rev-vdW-DF2 run on hydroxylated (101) face of α-cristobalite SiO₂ with 4.9 OH nm⁻² present as single silanols, band of the Hf-O stretch of OH bonded to Hf (mixed with the Zr-O stretch of O bonded to Hf and Zr; one mode per cell) at the reacting site after the step Hf-O-H* + ZrCl4 → Hf-O-ZrCl3* + HCl (earlier: HfCl4 binds at O-H and loses Cl as HCl, then H2O replaces the grafted group's Cl with OH, releasing HCl (three times)), 1.6 nm² cell (remark: such values missed their lab check in r2SCAN+rVV10; the product may have lower forms) finished: wave number (harmonic) = 623 cm⁻¹
r2SCAN+rVV10 run on otherwise H-covered Si(110), band of the bend of SiH bonded to three Si (2 modes per cell) at the reacting site after the step SiH2CH3* → SiH* + CH4(g) (at two bonded surface atoms (Si-SiH2CH3 and Si-H)), 1.3 nm² cell (remark: the product may have lower forms) finished: mean harmonic wavenumber weighted by IR intensity = 630 cm⁻¹, harmonic wavenumber after deuteration (H → D) = 469 cm⁻¹